Calculated properties

transition-state theory on optB88-vdW//r2SCAN+rVV10 run on bare Ru(0001) slab, reaction CCTBA → C12H9Co2O6* + H* (by C-H scission; CCTBA = dicobalt hexacarbonyl tert-butylacetylene), 1.01 nm² surface unit cell, gas-phase pressure of 10 Pa (remark: r2SCAN+rVV10 missed its lab check on sticking probabilities; the adsorbed molecule has a nearly broken bond) finished: activation energy for reaction out of the adsorbed state from the Arrhenius equation at 250 °C = 0.18 eV, log10 of the forward rate constant from the adsorbed state (s⁻¹) at 250 °C = 11.9
r2SCAN on r2SCAN+rVV10 geometries run on clean amorphous InGaZnO4 surface, surface Zn atom (bonded to 3 O, and to N of the adsorbate; 1.5 Å below the adsorbate-free surface's top heavy atom) beside intact adsorbed ZrCp(NMe2)3, at a coverage of 0.86/nm² (remark: one small patch, and a learned potential made the glass; at best metastable, as a reacted form is lower) finished: Bader charge on Zn in the ground state = 1.26 e, Bader charge on core-ionised Zn, counting the hole's positive charge = 1.83 e